{"compound": "rhombohedral Zr3N2", "space_group": "R-3m", "method": "r²SCAN", "formation energy per atom [eV/atom]": -1.6}